* CH3CNC(CH2)CH2(ads) → CH2C(CH2)NCCH2(ads) + H(ads) on CoSi2(110) with mixed Co/Si termination: rev-vdW-DF2 C-H bond length in the transition state (breaking bond) 1.54 Å, imaginary frequency of the transition state (magnitude, rigid slab) 814 1/cm, Q_ads^TS (Bader, net) -2.21 e, ΔZPE‡ (forward) -0.09 eV
* amorphous In2O3, O atom (neighbours In at 2.15 Å (which has 5 O), In at 2.16 Å (6 O), In at 2.25 Å (4 O), In at 2.34 Å (5 O); 2.33 Å from the defect) at an O vacancy (charge 0; the missing O was bonded to 4 In; nearest metals In at 1.7 Å, In at 2.2 Å, In at 2.3 Å, In at 2.6 Å and In at 3.8 Å), spectrum broadened by 1 eV, photon energies calibrated using the experimental ZnO peak: r2SCAN with half a core hole (remark: such values missed their lab check; a learned potential made the glass; it may ionize in a larger cell; includes a lasting rearrangement of the glass) O K-edge onset energy (σ = 0.25 Mb) 530.73 eV, spectral centroid E_c of the oxygen K-edge absorption in the range 528 to 548 eV 537.79 eV, photon energy of the 1st of 2 absorption maxima at the oxygen K edge 533.8 eV, O K-edge XAS peak position (peak 2 of 2) 539.2 eV
* W(110) + 10.6 N/nm² (adsorbed on the bare surface), 0.85 nm^2 surface supercell: r2SCAN+rVV10 (remark: a rebuilt layer, which a real surface needn't reach; this method missed its lab check on level shifts) WF 4.67 eV, work function shift with respect to the unmodified surface -0.27 eV
* the reaction SiIN(C(CH3)(NCH(CH3)2))(CH(CH3)2)* → SiN(C(CH3)(NCH(CH3)2))(CH(CH3)2)* + I* on Ni/Si-terminated NiSi(010) (axes b < a < c): harmonic transition-state theory on optB88-vdW//rev-vdW-DF2 (remark: the same calculation in rev-vdW-DF2 missed its lab check on barriers; the surface itself rearranges) log10 of the backward rate constant in site⁻¹ s⁻¹ at 300 °C and unit coverages 7.3
* tetragonal intermetallic Ru2Al3 [#139]: PBEsol + non-self-consistent spin-orbit coupling on rescaled r2SCAN geometries bulk electronic density of states at E_F 0.257 states/(eV atom)
* InGaZnO4 [P2/m], W on In's site next to Zn on Ga's site, Ga and Zn ordered in rows, charge 0, spin 1, on the In site with 6 O at a mean 2.19 Å, about Cs symmetry, nucleus: In with 6 O at 2.14 to 2.21 Å, 3.32 Å from the atom with the most spin, mean of 2 alike: hybrid DFT (HSE06) (remark: sensitive to the k-mesh; the isotropic part lacks core polarization) ¹¹⁵In isotropic hyperfine constant 272 MHz, anisotropic ¹¹⁵In hyperfine interaction constant b (A∥ = a + 2b) 2.98 MHz
* transition state in the aqueous cleavage of the Si-H bond of Si-H on the dimer of a nine-atom cage cut from Si(100) and capped with H (a cluster model of silicon) by HF with H3O⁺, 3 further explicit waters, etchant at 1 mol/L, its parts already together, direct path with no adduct; at this point: Si-F forms, Si-H breaks and H transfer: B3LYP-D4/C-PCM r(Si–H_leaving) 1.695 Å, unsigned wavenumber of the imaginary mode 914 1/cm, forming Si–F bond distance 1.723 Å, attack angle relative to the bond to the leaving group 81 degrees
* bare Pt(111), reaction Et* → CH2=CH2* + H* (ligand's decomposition on a metal; following C2H6 → Et* + H), 1.07 nm² cell: r2SCAN+rVV10 (remark: not checked against measurements; its electronic state is in doubt) reaction energy, E(products) − E(reactants) -0.32 eV